Computed values

r2SCAN+rVV10 with HSE06 band edges run on cubic GaP(110) on a rhombohedral Y6WO12(10-11) substrate, fit 2 finished: VBO (film − the substrate) = 2.62 eV, CBO (film − the substrate) = 0.416 eV
r2SCAN+rVV10 with HSE06 band edges run on sulvanite-type Cu3VSe4(110) on a tetragonal CuInSe2(110) substrate finished: VBO (film − the substrate) = 0.266 eV, CBO (film − the substrate) = 1.22 eV
r2SCAN+rVV10 with HSE06 band edges run on orthorhombic RuGa2(010) on a SiO2(101) [P41212] substrate finished: VBO (film − the substrate) = 4.21 eV, CBO (film − the substrate) = -2.76 eV
r2SCAN+rVV10 with HSE06 band edges run on chalcopyrite CuAlTe2(001) on a zircon-type HfSiO4(110) substrate finished: VBO (film − the substrate) = 3.52 eV, CBO (film − the substrate) = -1.66 eV
r2SCAN+rVV10 with HSE06 band edges run on Pnma CaTiO3(010) on I-42m Cu2ZnGeS4(001) finished: VBO (film − the substrate) = -1.61 eV, CBO (film − the substrate) = 0.657 eV
r2SCAN+rVV10 with HSE06 band edges run on orthorhombic As2O5(100) on a cubic InP(100) substrate finished: VBO (film − the substrate) = -3.19 eV, CBO (film − the substrate) = -0.785 eV
r2SCAN+rVV10 with HSE06 band edges run on Fd-3m MgSc2S4(100) on Cmcm InPO4(011) finished: VBO (film − the substrate) = 1.87 eV, CBO (film − the substrate) = -0.0517 eV
r2SCAN+rVV10 with HSE06 band edges run on tetragonal CuInSe2(101) on a monoclinic ScTaO4(010) substrate finished: VBO (film − the substrate) = 3.11 eV, CBO (film − the substrate) = -1.94 eV
r2SCAN+rVV10 with HSE06 band edges run on rhombohedral LiCoO2(0001) on a tetragonal CuInS2(103) substrate finished: VBO (film − the substrate) = -0.706 eV, CBO (film − the substrate) = 2.36 eV
r2SCAN+rVV10 with HSE06 band edges run on tetragonal Ca4As2O(001) on a hexagonal MoTe2(0001) substrate finished: VBO (film − the substrate) = 0.802 eV, CBO (film − the substrate) = 1.45 eV
r2SCAN+rVV10 with HSE06 band edges run on orthorhombic YAlO3(001) on a rhombohedral MnTiO3(10-14) substrate, fit 2 finished: VBO (film − the substrate) = -2.05 eV, CBO (film − the substrate) = 1.95 eV
r2SCAN+rVV10 with HSE06 band edges run on P63/mmc MoTe2(0001) on P212121 GeF2(101) finished: VBO (film − the substrate) = 2.17 eV, CBO (film − the substrate) = -1.76 eV